DFT results

Calculations on F on O's site in amorphous InGaZnO4 (cooled at 270 K/ps) (at an O site originally bonded to Zn at 1.87 Å, Zn at 1.98 Å, In at 2.08 Å, In at 2.22 Å) with DFT (r2SCAN) (remark: a learned potential made the glass; not checked against measurements; one site in one model) yield a reaction energy of filling the O vacancy (negative if favourable) (from ½F2, charge 0 when empty and +1 when filled, Fermi level at the conduction band minimum) of -4.64 eV and a reaction energy of filling the O vacancy (negative if favourable) (from ½F2, charge +2 when empty and +1 when filled, Fermi level at the conduction band minimum) of -4.82 eV.